First-principles data

BaSrSbVO6 (Pm) | PET-OMat-S (machine-learned potential) (remark: doubtful: it relaxed to a cell whose proportions differ from the given one's by over 8%) | speed of sound (shear waves, polycrystal) 2.462 km/s | elastic Debye temperature θ_D 317.7 K
(110) ordered W0.5Mo0.5Ge2 surface (Cmme), thickness t = 8.1 Å | PBE | theoretical bandgap energy 0.00 eV
In2AlSb2As (P3m1), O(i)^{0}, 24-atom cell, chemical potentials of the pure elements | r2SCAN (remark: doubtful: it includes the strain energy of another functional's geometry) | E_form -2.20 eV
Pb3Si2C3, Vac(C)^{0} (site 1 of 3) in a sheet, 32-atom simulation cell | PBE (remark: doubtful) | near-Fermi-level density of states (DOS, window half-width ≈ 0.4 eV) 0.268 states/eV per atom